At the r2SCAN+rVV10 level, the band of the rock of CH3 bonded to C (mixed with the C-C stretch of CH3 bonded to C; rock of CH2 bonded to C and N; the 2nd highest in wavenumber of 7 such; 6 modes per cell) at the reacting site after the step O-H* + Hf(NEt2)4 → O-Hf(NEt2)3* + HNEt2 on α-cristobalite SiO₂(101) surface with 4.9 single silanol groups per nm² (cell covering 1.6 square nanometres) (remark: the product may have lower forms) shows a fraction of the band's vibrational character from the assigned motion of 49 %.
According to r2SCAN+rVV10, the band of the antisymmetric stretch of H bonded to Ru and Si (mixed with the symmetric stretch of H bonded to Ru and Si; 2 modes per cell) at the reacting site before the step SiH2Cl* → SiH2* + Cl* (earlier: SiH2Cl2 dissociates at its bond to Cl) on clean Ru(0001) surface (cell covering 1.0 square nanometres) (remark: two H had left the Si atom beforehand, which the equation doesn't show) has a fraction of the band's vibrational character from the assigned motion of 63 %.